Simulation summary

According to r²SCAN+rVV10, orthorhombic CsSnBr3 in Pnma, no. 62 has a magnetization M of 0.00 μB/atom.